Relaxed structures from a DFT study of interstitial O near the interface of Hf0.5Zr0.5O2/SiO2 on Si(001)

They can include metastable forms and reference structures, such as a clean host or a free molecule. Learned potentials proposed many of the starting structures, and made any amorphous part.

A periodic cell (H4Hf17O131Si122Zr16), relaxed in r2SCAN:
290
Lattice="10.8885 0 0 0 10.8885 0 1.0861 -0.355 38.0228" pbc="T T T"
O 2.849 2.735 0.143
O 8.312 8.119 0.196
Si 4.029 3.859 0.287
Si 9.458 9.273 0.261
Si 1.589 1.734 0.415
Si 2.002 7.05 0.381
Si 4.099 9.392 0.411
Si 7.2 6.972 0.494
Si 7.508 1.801 0.57
Si 9.178 3.58 0.599
Si 0.236 8.149 1.538
Si 2.822 0.054 1.608
Si 5.669 2.783 1.649
Si 8.48 0.022 1.713
Si 3.025 5.465 1.722
Si 5.628 8.197 1.734
Si 0.096 2.766 1.849
Si 8.306 5.386 1.792
Si 4.264 1.38 2.969
Si 9.778 6.796 2.992
Si 1.523 9.533 2.992
Si 7.026 9.575 3.039
Si 1.553 4.16 3.066
Si 4.338 6.809 3.124
Si 9.777 1.298 3.191
Si 6.92 4.106 3.152
Si 5.619 0.027 4.375
Si 2.919 2.738 4.368
Si 8.338 2.708 4.434
Si 0.204 5.491 4.434
Si 2.903 8.191 4.379
Si 8.394 8.167 4.36
Si 5.637 5.469 4.527
Si 0.249 10.837 4.487
Si 1.596 1.373 5.78
Si 6.967 1.365 5.774
Si 4.24 4.083 5.791
Si 9.721 4.093 5.768
Si 1.556 6.847 5.774
Si 7.048 6.838 5.797
Si 4.273 9.545 5.756
Si 9.723 9.498 5.786
Si 8.347 -0.003 7.102
Si 5.62 2.731 7.129
Si 11.088 2.727 7.122
Si 2.896 5.47 7.123
Si 5.648 8.191 7.127
Si 2.937 0.018 7.152
Si 8.379 5.45 7.156
Si 11.079 8.159 7.155
Si 4.295 1.383 8.516
Si 9.701 1.359 8.464
Si 1.545 4.114 8.48
Si 6.983 4.082 8.489
Si 4.277 6.807 8.478
Si 9.728 6.808 8.529
Si 1.553 9.529 8.491
Si 7.011 9.548 8.492
Si 11.037 -0.022 9.823
Si 8.332 2.702 9.839
Si 2.928 2.781 9.831
Si 5.628 5.445 9.848
Si 2.931 8.175 9.843
Si 5.676 0.026 9.854
Si 11.08 5.438 9.873
Si 8.351 8.182 9.867
Si 1.532 1.38 11.076
Si 9.669 4.076 11.184
Si 1.562 6.818 11.206
Si 6.969 6.82 11.203
Si 4.331 9.537 11.177
Si 7.012 1.353 11.275
Si 4.293 4.105 11.258
Si 9.687 9.538 11.264
Si 2.939 0.073 12.388
Si 11.027 2.649 12.448
Si 8.322 5.462 12.546
Si 5.656 2.725 12.632
Si 2.939 5.512 12.593
Si 5.661 8.19 12.607
Si 11.088 8.167 12.572
Si 8.31 -0.039 12.698
Si 1.508 4.038 13.71
Si 1.641 9.6 13.746
Si 4.266 1.298 13.9
Si 9.706 6.805 13.919
Si 9.745 1.323 13.96
Si 6.993 4.125 13.987
Si 4.231 6.933 14.013
Si 6.982 9.472 14.148
Si 2.614 2.494 15.033
Si 10.909 5.178 15.068
Si 0.533 0.173 15.174
Si 8.672 2.985 15.201
Si 3.267 8.778 15.214
Si 5.08 10.401 15.228
Si 5.825 5.766 15.251
Si 8.213 7.827 15.453
O 1.551 1.381 15.587
O 9.807 4.088 15.678
O 7.026 6.748 15.775
H 0.808 5.822 16.142
O 3.076 3.269 16.381
O 8.042 2.277 16.533
H 5.348 -0.044 16.627
O 5.021 5.359 16.609
O 11.206 10.254 16.59
O 2.501 8.661 16.691
O 8.904 8.09 16.929
Si 1.294 9.357 17.55
Si 2.558 3.335 17.911
O 6.48 3.73 18.017
O 1.037 3.935 17.975
O 10.009 5.909 17.972
Si 7.81 2.799 18.051
Si 5.202 4.724 18.067
Si 9.785 7.504 18.173
O 11.235 8.221 18.201
O 9.241 3.456 18.485
O 2.657 1.869 18.559
O 3.757 4.203 18.597
Si 10.507 4.485 18.595
O 1.967 10.235 18.733
O 7.383 1.585 19.005
O 5.637 5.816 19.195
Si 2.077 0.746 19.552
O 9.017 7.78 19.601
O 0.581 1.264 19.928
O 6.653 10.145 20.019
O 10.821 4.737 20.152
Si 7.512 0.625 20.289
O 9.112 0.343 20.453
O 7.697 4.671 20.454
Si 6.192 5.361 20.636
O 2.955 0.603 20.898
Si 10.395 1.065 21.091
Si 9.243 8.044 21.193
O 5.277 4.247 21.391
Hf 6.023 8.868 21.359
O 6.37 6.727 21.467
O 10.43 9.003 21.529
O 7.073 1.272 21.693
O 3.27 5.79 21.724
O 10.102 2.465 21.927
O 7.865 4.508 21.925
Zr 9.952 4.539 21.863
O 4.169 8.268 21.945
O 9.412 6.628 22.025
O 7.902 8.6 22.026
O 2.905 3.162 22.217
Si 3.918 4.401 22.24
O 1.567 7.7 22.203
O 11.013 0.303 22.388
Si 3.04 7.215 22.436
O 5.401 10.333 22.623
Hf 3.205 1.049 22.817
O 11.423 4.861 23.193
Zr 0.701 9.247 23.153
Zr 7.643 6.549 23.278
O 2.595 9.989 23.324
Hf 6.62 0.881 23.589
O 4.94 1.981 23.638
O 1.648 1.826 23.779
O 3.906 4.623 23.9
Hf 10.48 1.56 24.004
O 8.969 4.849 24.037
O 6.516 5.015 23.959
O 5.921 7.604 24.045
O 8.464 1.944 24.058
O 3.365 7.224 24.107
Zr 4.475 9.207 24.181
Hf 1.925 3.828 24.259
O 11.502 7.845 24.735
Zr 10.469 6.032 24.844
O 8.728 7.404 24.819
O 10.678 10.643 24.807
O 6.295 10.156 24.925
O 3.761 0.335 25.119
Zr 7.583 3.612 25.091
Hf 5.093 5.969 25.062
O 11.046 3.101 25.311
O 6.628 1.686 25.602
O 1.441 5.482 25.552
Zr 4.594 2.229 25.806
O 2.751 3.027 25.98
O 5.633 4.037 26.03
Hf 2.188 7.333 26.08
O 3.756 8.771 26.102
O 6.707 6.314 26.42
O 3.802 6.053 26.584
O 8.665 9.741 26.575
O 9.815 6.008 26.707
Zr 6.872 -0.246 26.815
Hf 8.325 7.582 26.836
O 1.492 0.799 26.928
O 1.301 9.133 26.939
Hf 10.563 10.448 26.853
O 8.039 3.761 26.998
Zr 3.059 10.485 26.976
O 9.959 1.481 27.113
Hf 0.95 2.735 27.229
O 4.752 0.886 27.419
O 6.548 8.813 27.642
Zr 6.515 4.925 27.972
O 1.922 6.889 28.123
O 9.977 7.933 28.133
O 7.322 1.131 28.26
O 10.418 3.931 28.288
O 2.265 3.767 28.404
Hf 8.91 2.508 28.48
O 4.92 3.653 28.532
Zr 3.376 5.481 28.575
O 8.039 6.183 28.633
Hf 9.966 5.869 28.86
O 5.228 6.406 28.948
O 10.632 10.349 28.944
O 2.797 9.711 28.963
Zr 0.841 8.517 29.069
Zr 5.635 1.872 29.288
O 0.926 1.872 29.436
O 7.318 3.46 29.491
Hf 5.796 8.334 29.473
O 5.435 10.473 29.742
O 3.746 1.497 29.971
O 11.094 6.931 30.223
Hf 2.37 2.957 30.291
O 9.276 1.882 30.375
O 2.916 5.093 30.467
O 7.4 8.197 30.47
Hf 3.629 10.359 30.607
Zr 10.905 0.492 30.685
O 9.556 4.684 30.821
O 4.435 8.471 30.986
O 0.92 9.365 30.992
O 5.853 2.511 31.344
Zr 7.931 3.251 31.507
O 1.987 0.865 31.692
O 1.053 3.679 31.734
Si 10.586 4.508 32.044
Si 7.724 8.411 32.037
O 3.503 3.359 32.166
O 7.083 4.962 32.159
Hf 11.176 7.865 32.239
O 9.185 7.852 32.305
O 9.894 0.112 32.402
O 2.406 7.217 32.352
O 7.477 9.962 32.396
Si 4.841 2.598 32.617
Zr 2.523 5.178 32.567
O 7.804 1.709 32.742
O 11.233 5.814 32.727
O 3.228 9.839 32.788
O 6.514 7.61 32.867
Si 8.413 0.248 33.03
O 4.288 1.113 33.006
Hf 4.071 7.958 33.047
Si 2.771 0.477 33.086
O 4.742 5.955 33.053
O 9.764 3.599 33.152
Si 6.388 5.957 33.192
O 5.446 3.332 33.943
O 11.21 8.727 34.025
O 1.937 0.779 34.401
O 2.441 5.215 34.53
O 8.25 0.062 34.65
O 7.2 5.837 34.601
Si 9.988 3.442 34.812
O 3.423 7.633 34.91
O 11.514 2.886 35.148
O 8.794 2.511 35.342
O 9.268 7.471 35.333
O 3.487 2.551 35.418
O 9.648 4.916 35.371
Si 1.96 1.959 35.525
Si 5.113 2.812 35.468
Si 2.45 6.477 35.543
Si 10.761 8.151 35.454
O 6.198 1.585 35.619
Si 8.498 6.064 35.563
Si 7.809 1.25 35.652
O 11.831 7 35.837
O 5.438 3.823 36.708
O 10.804 9.242 36.689
O 1.863 1.273 36.99
O 2.877 5.897 37.001
O 7.872 5.998 37.061
O 8.156 0.79 37.151
H 5.831 9.607 37.221
H 10.753 3.643 37.292
O 4.1 7.902 37.964

A periodic cell (H4Hf17O131Si122Zr16, charge -2), relaxed in r2SCAN:
290
Lattice="10.8885 0 0 0 10.8885 0 1.0861 -0.355 38.0228" pbc="T T T"
O 2.834 2.755 0.176
O 8.291 8.145 0.211
Si 4.023 3.871 0.295
Si 9.452 9.284 0.252
Si 1.578 1.748 0.433
Si 1.991 7.062 0.377
Si 4.083 9.413 0.434
Si 7.187 6.987 0.495
Si 7.497 1.814 0.575
Si 9.165 3.599 0.615
Si 0.223 8.161 1.544
Si 2.807 0.073 1.635
Si 8.473 0.037 1.718
Si 5.658 2.797 1.664
Si 3.014 5.483 1.73
Si 5.615 8.211 1.748
Si 8.288 5.406 1.809
Si 0.081 2.782 1.866
Si 4.249 1.404 2.994
Si 9.76 6.82 3.009
Si 1.5 9.551 3.01
Si 1.537 4.183 3.081
Si 4.317 6.831 3.141
Si 7.012 9.597 3.052
Si 9.756 1.319 3.209
Si 6.9 4.129 3.171
Si 5.603 0.049 4.397
Si 2.9 2.764 4.393
Si 2.882 8.214 4.402
Si 8.375 8.192 4.383
Si 0.226 -0.029 4.509
Si 8.317 2.732 4.458
Si 0.186 5.514 4.454
Si 5.614 5.492 4.549
Si 1.572 1.4 5.806
Si 6.943 1.392 5.803
Si 4.214 4.111 5.821
Si 9.698 4.122 5.793
Si 1.532 6.874 5.801
Si 7.023 6.865 5.822
Si 9.698 9.526 5.815
Si 4.25 9.572 5.78
Si 8.322 0.027 7.135
Si 2.914 0.047 7.182
Si 5.593 2.759 7.164
Si 11.063 2.756 7.152
Si 2.867 5.498 7.157
Si 8.354 5.479 7.186
Si 5.623 8.22 7.158
Si 11.054 8.186 7.187
Si 9.672 1.395 8.502
Si 1.511 4.148 8.52
Si 6.957 4.112 8.524
Si 4.25 6.838 8.512
Si 1.525 9.562 8.524
Si 6.982 9.584 8.528
Si 4.262 1.416 8.555
Si 9.698 6.841 8.567
Si 11.007 0.014 9.859
Si 5.649 0.065 9.897
Si 8.303 2.738 9.887
Si 2.891 2.816 9.875
Si 5.602 5.478 9.886
Si 11.038 5.467 9.921
Si 2.903 8.207 9.878
Si 8.32 8.218 9.907
Si 1.483 1.425 11.125
Si 1.528 6.853 11.242
Si 6.941 6.853 11.248
Si 4.301 9.572 11.214
Si 6.981 1.395 11.33
Si 4.266 4.137 11.298
Si 9.621 4.116 11.251
Si 9.65 9.585 11.305
Si 2.907 0.116 12.418
Si 10.968 2.677 12.518
Si 2.907 5.545 12.626
Si 8.26 5.495 12.624
Si 5.631 8.225 12.648
Si 11.051 8.211 12.604
Si 5.631 2.776 12.694
Si 8.284 0.009 12.761
Si 1.478 4.07 13.744
Si 1.596 9.657 13.768
Si 4.232 1.332 13.935
Si 9.675 6.854 13.957
Si 4.193 6.971 14.043
Si 9.666 1.392 14.069
Si 6.928 4.174 14.096
Si 6.95 9.505 14.198
Si 2.59 2.534 15.081
Si 10.892 5.232 15.097
Si 0.486 0.22 15.211
Si 3.219 8.811 15.224
Si 5.038 10.435 15.266
Si 8.588 3.049 15.373
Si 5.735 5.823 15.368
Si 8.188 7.859 15.52
O 1.526 1.412 15.617
O 9.782 4.157 15.662
O 6.993 6.787 15.783
H 0.818 5.886 16.144
O 3.073 3.331 16.396
O 11.163 10.254 16.592
H 5.302 -0.007 16.661
O 7.941 2.445 16.685
O 4.904 5.597 16.735
O 2.444 8.654 16.682
O 8.864 8.094 16.998
Si 1.249 9.357 17.559
O 6.137 3.588 17.752
Si 2.547 3.399 17.937
O 9.989 5.882 17.926
O 1.039 3.985 17.974
Si 5.132 4.776 18.138
Si 9.77 7.455 18.216
O 11.201 8.221 18.217
Si 7.656 3.046 18.323
O 9.382 3.3 18.358
O 2.667 1.902 18.526
Si 10.47 4.441 18.575
O 3.642 4.333 18.653
O 1.957 10.256 18.696
O 7.294 1.583 18.995
O 5.721 5.709 19.305
Si 2.095 0.771 19.512
O 7.576 4.089 19.676
O 9.048 7.646 19.677
O 0.614 1.284 19.922
O 6.712 10.065 19.97
O 10.715 4.775 20.14
Si 7.518 0.592 20.214
O 9.132 0.312 20.342
Si 6.606 5.058 20.611
O 2.999 0.587 20.833
Si 10.382 1.034 21.031
O 6.517 6.674 21.331
Si 9.328 7.992 21.253
Hf 6.119 8.726 21.268
O 5.435 4.151 21.427
O 10.522 8.987 21.426
O 7.14 1.183 21.674
O 3.35 5.716 21.714
Zr 9.814 4.474 21.809
O 7.844 4.838 21.842
O 10.053 2.414 21.888
O 4.246 8.205 21.948
O 7.982 8.579 22.05
O 1.646 7.665 22.142
O 2.995 3.131 22.168
Si 4.062 4.341 22.197
O 9.594 6.666 22.213
O 11.001 0.269 22.335
Si 3.107 7.143 22.396
O 5.504 10.221 22.581
Hf 3.234 1.041 22.742
O 11.386 4.773 23.129
Zr 0.769 9.22 23.071
Zr 7.625 6.467 23.185
O 2.648 9.975 23.252
Hf 6.659 0.801 23.538
O 4.979 1.901 23.584
O 1.667 1.814 23.682
Hf 10.5 1.54 23.934
O 3.965 4.546 23.885
O 6.532 4.941 24.013
O 5.925 7.519 24.017
O 8.485 1.887 24.051
O 8.992 4.759 24.08
O 3.383 7.16 24.079
Zr 4.526 9.136 24.094
Hf 1.941 3.823 24.155
Zr 10.473 6.042 24.702
O 11.537 7.863 24.67
O 8.722 7.364 24.795
O 10.73 10.642 24.781
O 6.287 10.101 24.923
O 3.748 0.323 25.102
Zr 7.618 3.562 25.087
Hf 5.105 5.916 25.055
O 11.086 3.038 25.268
O 1.442 5.474 25.445
O 6.636 1.64 25.573
Zr 4.597 2.206 25.721
O 2.755 3.011 25.92
Hf 2.186 7.308 26.023
O 3.755 8.738 26.041
O 5.643 3.991 26.099
O 6.7 6.309 26.442
O 8.69 9.725 26.537
O 3.789 6.022 26.571
O 9.874 6.019 26.638
Zr 6.907 -0.25 26.774
Hf 8.357 7.545 26.764
Hf 10.59 10.431 26.804
O 1.518 0.78 26.945
O 1.321 9.116 26.912
Zr 3.097 10.463 26.913
O 8.056 3.739 27.01
O 9.979 1.46 27.105
Hf 0.98 2.719 27.15
O 4.747 0.915 27.401
O 6.548 8.834 27.635
Zr 6.532 4.912 27.971
O 1.881 6.84 28.081
O 10.004 7.934 28.093
O 7.329 1.122 28.252
O 10.453 3.91 28.254
O 2.287 3.744 28.371
Hf 8.937 2.496 28.457
Zr 3.388 5.472 28.545
O 4.92 3.692 28.625
O 8.096 6.137 28.611
Hf 10.027 5.867 28.768
O 5.228 6.425 28.942
O 2.838 9.66 28.93
O 10.659 10.337 28.929
Zr 0.864 8.509 29.026
Zr 5.635 1.86 29.261
Hf 5.802 8.348 29.444
O 0.936 1.865 29.466
O 7.334 3.432 29.492
O 5.426 10.475 29.748
O 3.748 1.483 29.976
O 11.092 6.939 30.206
Hf 2.388 2.96 30.259
O 9.281 1.849 30.37
O 2.868 5.114 30.449
O 7.406 8.205 30.453
Hf 3.608 10.344 30.584
Zr 10.918 0.478 30.661
O 9.584 4.635 30.82
O 4.45 8.472 30.996
O 0.978 9.355 30.971
O 5.883 2.47 31.352
Zr 7.955 3.228 31.477
O 2.004 0.845 31.708
O 1.088 3.655 31.755
Si 10.615 4.484 32.038
Si 7.739 8.411 32.014
O 3.549 3.379 32.131
O 7.107 4.942 32.163
Hf 11.193 7.854 32.19
O 9.201 7.857 32.291
O 9.92 0.089 32.406
O 2.421 7.217 32.352
O 7.493 9.958 32.405
Zr 2.542 5.174 32.538
Si 4.863 2.597 32.608
O 11.253 5.806 32.704
O 7.846 1.71 32.763
O 3.262 9.84 32.815
O 6.541 7.601 32.856
Si 8.442 0.241 33.027
O 4.764 5.952 33.046
Hf 4.093 7.958 33.023
Si 2.789 0.473 33.094
O 4.29 1.139 33.054
O 9.803 3.594 33.173
Si 6.41 5.949 33.177
O 5.452 3.339 33.947
O 11.224 8.706 34.007
O 1.95 0.777 34.415
O 2.453 5.213 34.522
O 7.212 5.835 34.6
O 8.272 0.059 34.658
Si 10.007 3.444 34.819
O 3.446 7.632 34.91
O 11.528 2.888 35.184
O 9.281 7.467 35.341
O 8.816 2.513 35.364
O 3.498 2.55 35.449
O 9.657 4.913 35.394
Si 10.779 8.144 35.435
Si 1.972 1.955 35.533
Si 5.123 2.814 35.463
Si 2.469 6.478 35.524
Si 7.825 1.253 35.646
O 6.214 1.592 35.623
Si 8.506 6.063 35.56
O 11.851 7.003 35.845
O 5.441 3.818 36.718
O 10.806 9.236 36.682
O 1.867 1.272 37.007
O 2.891 5.907 36.999
O 7.873 6.009 37.063
O 8.153 0.799 37.159
H 5.815 9.635 37.248
H 10.747 3.67 37.315
O 4.082 7.927 37.985

A periodic cell (H4Hf17O131Si122Zr16), relaxed in r2SCAN:
290
Lattice="10.8885 0 0 0 10.8885 0 1.0861 -0.355 38.0228" pbc="T T T"
O 2.856 2.735 0.145
O 8.322 8.115 0.208
Si 4.034 3.862 0.289
Si 9.463 9.274 0.275
Si 1.596 1.736 0.42
Si 2.01 7.053 0.392
Si 4.111 9.391 0.421
Si 7.207 6.971 0.507
Si 7.514 1.802 0.574
Si 9.187 3.58 0.605
Si 0.246 8.152 1.549
Si 2.833 0.055 1.614
Si 8.487 0.025 1.723
Si 5.678 2.787 1.654
Si 3.035 5.465 1.731
Si 5.638 8.198 1.747
Si 8.317 5.385 1.803
Si 0.106 2.767 1.856
Si 4.277 1.381 2.976
Si 9.791 6.796 3.002
Si 1.537 9.535 3.001
Si 1.565 4.159 3.075
Si 4.35 6.807 3.135
Si 7.038 9.575 3.051
Si 9.79 1.298 3.199
Si 6.932 4.105 3.162
Si 5.632 0.029 4.386
Si 2.933 2.739 4.378
Si 8.353 2.708 4.444
Si 0.219 5.491 4.444
Si 2.917 8.191 4.389
Si 8.409 8.167 4.372
Si 5.652 5.468 4.538
Si 0.263 10.839 4.496
Si 1.612 1.373 5.791
Si 6.985 1.364 5.784
Si 4.256 4.081 5.803
Si 9.738 4.092 5.778
Si 1.573 6.847 5.785
Si 7.064 6.837 5.808
Si 4.289 9.544 5.766
Si 9.74 9.499 5.797
Si 8.366 -0.003 7.114
Si 0.218 2.728 7.133
Si 5.64 2.729 7.141
Si 2.914 5.47 7.135
Si 5.666 8.191 7.139
Si 2.955 0.017 7.163
Si 8.397 5.45 7.167
Si 0.209 8.159 7.166
Si 4.319 1.378 8.527
Si 9.721 1.36 8.477
Si 1.565 4.114 8.493
Si 7.003 4.081 8.501
Si 4.298 6.806 8.492
Si 9.749 6.808 8.541
Si 1.573 9.527 8.503
Si 7.032 9.546 8.505
Si 11.057 -0.023 9.832
Si 2.956 2.782 9.838
Si 5.699 0.022 9.87
Si 8.352 2.705 9.854
Si 5.651 5.444 9.864
Si 11.101 5.44 9.888
Si 2.953 8.173 9.857
Si 8.371 8.178 9.88
Si 1.562 1.379 11.075
Si 9.687 4.083 11.2
Si 1.587 6.817 11.222
Si 6.992 6.816 11.224
Si 4.359 9.527 11.194
Si 7.034 1.354 11.29
Si 4.32 4.101 11.273
Si 9.707 9.536 11.273
Si 2.969 0.074 12.391
Si 11.06 2.652 12.439
Si 2.967 5.508 12.607
Si 8.342 5.464 12.578
Si 5.685 8.178 12.637
Si 11.109 8.17 12.583
Si 8.331 -0.041 12.709
Si 5.682 2.724 12.655
Si 1.533 4.033 13.715
Si 1.672 9.604 13.744
Si 4.287 1.291 13.914
Si 9.785 1.325 13.943
Si 9.731 6.817 13.943
Si 7.015 4.121 14.026
Si 4.258 6.91 14.047
Si 7.003 9.477 14.17
Si 2.64 2.495 15.045
Si 10.943 5.184 15.071
Si 0.564 0.179 15.166
Si 8.724 2.977 15.196
Si 3.277 8.757 15.217
Si 5.089 10.391 15.247
Si 5.852 5.758 15.315
Si 8.24 7.843 15.485
O 1.579 1.382 15.613
O 9.847 4.089 15.688
O 7.06 6.756 15.778
H 0.848 5.83 16.139
O 3.13 3.299 16.371
O 8.141 2.219 16.521
H 5.353 -0.052 16.646
O 11.199 10.229 16.559
O 5.111 5.393 16.72
O 2.476 8.609 16.674
O 8.89 8.099 16.984
Si 1.281 9.334 17.525
Si 2.606 3.367 17.9
O 1.082 3.97 17.938
Si 7.867 2.731 18.033
O 6.503 3.601 17.977
O 10.022 5.907 17.961
Si 5.302 4.671 18.143
Si 9.781 7.493 18.212
O 11.219 8.234 18.233
O 2.634 1.886 18.517
O 9.266 3.45 18.492
O 3.817 4.19 18.626
Si 10.54 4.481 18.558
O 1.983 10.235 18.669
O 7.472 1.499 18.973
O 5.859 5.648 19.31
Si 2.043 0.748 19.479
O 9.033 7.703 19.669
O 11.414 1.214 19.848
O 6.631 10.071 19.97
O 10.863 4.727 20.118
Si 7.498 0.541 20.265
O 9.086 0.212 20.482
O 2.928 0.609 20.817
Si 6.394 5.223 20.789
O 7.869 4.587 20.892
Si 10.364 1.006 21.039
Si 9.188 7.978 21.27
Hf 5.976 8.768 21.284
O 5.321 4.177 21.458
O 6.386 6.664 21.546
O 7.003 1.227 21.633
O 10.363 8.934 21.65
Zr 9.755 4.486 21.671
O 3.256 5.767 21.702
O 10.009 2.407 21.837
O 4.123 8.224 21.873
O 2.856 3.176 22.119
O 9.296 6.564 22.143
O 7.842 8.587 22.055
Si 3.913 4.377 22.202
O 11.052 0.308 22.336
O 1.532 7.673 22.258
Si 3.015 7.187 22.423
O 5.452 10.19 22.594
Hf 3.119 1.099 22.714
O 11.225 4.846 23.184
Zr 0.717 9.299 23.166
O 2.626 10.018 23.256
Zr 7.541 6.723 23.442
Hf 6.561 0.783 23.526
O 4.854 1.894 23.58
O 8.82 3.845 23.583
O 1.605 1.862 23.718
Hf 10.404 1.59 23.946
O 3.846 4.576 23.867
O 6.485 5.024 23.856
O 8.392 1.51 24.111
O 3.367 7.211 24.094
O 5.856 7.629 24.12
Hf 1.821 3.857 24.177
Zr 4.413 9.225 24.186
O 8.817 5.08 24.351
O 10.753 -0.194 24.797
Zr 10.556 6.18 24.773
O 11.56 7.962 24.785
O 8.772 7.534 24.853
Hf 5.025 5.904 25.026
O 6.199 10.136 24.956
Zr 7.415 3.48 25.102
O 3.674 0.307 25.175
O 11.008 3.075 25.291
O 1.454 5.532 25.465
O 6.492 1.67 25.579
Zr 4.456 2.18 25.755
O 2.666 3.077 25.931
O 5.542 4.023 25.972
Hf 2.205 7.353 26.139
O 3.735 8.771 26.13
O 6.723 6.302 26.359
O 3.798 6.057 26.596
O 8.685 9.764 26.566
O 9.912 6.102 26.675
Zr 6.897 -0.243 26.79
Hf 10.582 10.484 26.837
Hf 8.347 7.598 26.863
O 1.502 0.821 26.983
O 7.981 3.73 26.96
O 1.297 9.145 27.001
Zr 3.049 10.481 27.045
O 9.95 1.495 27.125
Hf 0.926 2.753 27.199
O 4.677 0.952 27.439
O 6.575 8.829 27.647
Zr 6.511 4.961 27.94
O 1.897 6.874 28.141
O 7.288 1.16 28.224
O 9.94 7.958 28.196
O 10.39 3.947 28.255
O 2.248 3.767 28.403
Hf 8.891 2.524 28.479
O 4.907 3.716 28.527
Zr 3.383 5.469 28.596
O 8.059 6.168 28.592
Hf 9.994 5.883 28.845
O 5.233 6.438 28.934
O 10.625 10.369 28.942
O 2.784 9.706 29.031
Zr 11.705 8.538 29.103
Zr 5.609 1.915 29.256
O 0.88 1.9 29.466
O 7.3 3.485 29.476
Hf 5.798 8.357 29.477
O 5.436 10.491 29.724
O 3.736 1.518 29.977
O 11.096 6.923 30.24
Hf 2.342 2.958 30.297
O 9.228 1.879 30.368
O 2.909 5.093 30.478
O 7.395 8.181 30.479
Hf 3.658 10.386 30.638
Zr 10.876 0.5 30.692
O 9.549 4.681 30.817
O 4.461 8.495 31.012
O 11.737 9.373 31.019
O 5.83 2.536 31.328
Zr 7.907 3.259 31.5
O 1.971 0.865 31.695
O 1.04 3.69 31.749
Si 7.71 8.414 32.046
Si 10.568 4.512 32.05
O 3.479 3.359 32.182
O 7.076 4.975 32.167
O 9.168 7.855 32.328
Hf 11.156 7.862 32.26
O 9.871 0.148 32.418
O 2.397 7.219 32.354
O 7.464 9.97 32.385
Si 4.826 2.601 32.61
Zr 2.505 5.179 32.581
O 7.765 1.721 32.742
O 11.213 5.813 32.745
O 3.207 9.839 32.797
O 6.504 7.618 32.885
Si 8.385 0.265 33.031
O 4.278 1.105 32.977
Si 2.753 0.48 33.088
O 4.733 5.958 33.066
Hf 4.06 7.959 33.057
O 9.747 3.598 33.155
Si 6.38 5.964 33.205
O 5.436 3.323 33.941
O 11.202 8.729 34.042
O 1.931 0.785 34.408
O 2.43 5.221 34.542
O 8.219 0.066 34.649
O 7.192 5.84 34.614
Si 9.975 3.442 34.814
O 3.411 7.639 34.922
O 11.502 2.888 35.153
O 8.783 2.51 35.346
O 9.262 7.473 35.348
O 3.478 2.558 35.419
O 9.639 4.915 35.378
Si 1.951 1.966 35.531
Si 5.105 2.817 35.471
Si 10.754 8.153 35.471
O 6.185 1.589 35.634
Si 8.491 6.065 35.574
Si 2.443 6.482 35.557
Si 7.796 1.252 35.66
O 11.823 7.001 35.856
O 5.431 3.832 36.707
O 10.801 9.247 36.703
O 1.863 1.28 36.998
O 2.877 5.901 37.013
O 7.872 5.997 37.075
O 8.154 0.791 37.157
H 5.845 9.603 37.231
H 10.761 3.648 37.3
O 4.112 7.9 37.974
